Compound; Method; Remark; Paramagnetic-state electron thermal conductivity at 600 K from dynamical mean-field theory [W/m·K]
modified-fluorite ruthenium dioxide; r2SCAN+DMFT at 600 K; with mostly assumed scattering; 15.3